| compound | symmetry | system | lab value | method | remark | bulk modulus B [GPa] |
|---|---|---|---|---|---|---|
| Sc4BiTeSeS | P2/m | - | - | PET-OMAD-S (machine-learned potential) | - | 73 |
| Rb2Na2AuBr2Cl | P2/m | - | - | PET-OMat-S (machine-learned potential) | - | 13 |
| Cr-Ni compound CrNi3 | Pmmm | - | - | MEAM (force field) | - | 185 |
| Ti2HfMoC4 | C2/m | - | - | PET-OMat-S (machine-learned potential) | - | 265 |
| LiInGeS4 | I-4 | - | - | PBEsol+D3 | - | 32 |
| cadmium beryllium selenide (Cd3Be2Se5) | Imm2 | - | - | DFT-PBEsol | - | 58 |
| Ag-Ga compound Ag8Ga | I4/mmm | - | - | MACE-MPA-0 (machine-learned potential) | - | 77 |
| Ir-Bi compound IrBi2 | C2/m | - | - | DFT (r2SCAN) | - | 43 |
| Ba-Zn-Pb-Ga compound BaZnPbGa2 | Imm2 | - | - | PET-OMAD-S (machine-learned potential) | - | 45 |
| Zr-Fe-Ir compound Zr4FeIr3 | I4/mmm | - | - | DFT-PBEsol | - | 190 |
| magnesium metasilicate perovskite | - | - | bulk modulus = 247 GPa (perovskite, single crystal, K' assumed 4, DAC single-crystal XRD) | DFT (r2SCAN) | - | 259 |
| MgCo2Sn | P4/mmm | - | - | MACE-MPA-0 (machine-learned potential) | - | 111 |
| Nb-Fe-Ni compound NbFe2Ni8 | C2/m | - | - | PET-OMat-S (machine-learned potential) | - | 190 |
| strontium silver silicide (SrAg6Si2) | P4/mmm | on the lattice of CaAg6Si2 | - | DFT (r2SCAN) | - | 102 |
| cobalt nickel indium antimonide (CoNi2InSb) | P3m1 | - | - | DFT (r2SCAN) | - | 142 |
| GaAs3Sb4Se4Te8 | Pm | - | - | PET-OMAD-S+D3(BJ) (machine-learned potential) | - | 55 |
| iron iridium nitride (Fe3IrN) | Pm-3m | - | - | DFT-PBEsol | - | 236 |
| Ta2Ni5Pd5 | Pmmm | - | - | PET-OMat-S (machine-learned potential) | - | 188 |
| SrB6 | Pm-3m | - | - | optB88-vdW | - | 148 |
| CuMn3Ag2 | Pm | - | - | PET-OMat-S (machine-learned potential) | doubtful | 87 |
| Cu2MnGeS2Te2 | C2 | - | - | SevenNet-l3i5 (machine-learned potential) | - | 64 |
| Rh5Al3 | Cmmm | - | - | PET-MAD-S 1.6 (machine-learned potential) | - | 205 |
| hafnium tungsten nitride (HfW3N2) | P4mm | - | - | PET-OMat-S (machine-learned potential) | - | 288 |
| Ir-Co-Ni-Rh compound Ir2Co8NiRh | C2 | - | - | PET-OMat-S (machine-learned potential) | - | 160 |
| Pb2GeBr6 | R-3m | - | - | rev-vdW-DF2 | - | 18 |
| Pd-Au-Bi compound PdAuBi2 | P-3m1 | at 2 GPa | - | SevenNet-l3i5 (machine-learned potential) | - | 82 |
| CBr2OS | P2_1/c | - | - | r²SCAN+D3(BJ) | - | 9 |
| Fe6AlGe | P-6m2 | spins ferromagnetic | - | DFT-PBEsol | - | 182 |
| InO (indium monoxide) | P4_12_12 | - | - | DFT-PBEsol | - | 60 |
| NaCa2GaO4 | I-42m | - | - | MACE-MPA-0 (machine-learned potential) | doubtful: it relaxed to a cell whose proportions differ from the given one's by over 8% | 59 |
| Mg4NiRhPt2Sb4 | I222 | - | - | PET-OMat-S (machine-learned potential) | - | 76 |
| Zr4SnC2Se | P-6m2 | - | - | DFT-PBEsol | - | 148 |